Calculated properties

formula, symmetry, case, functional, electron affinity [eV]
(100)-oriented K2MnI5 surface, "I4mm, no. 107", film thickness 12.5 Å, HISS, 6.02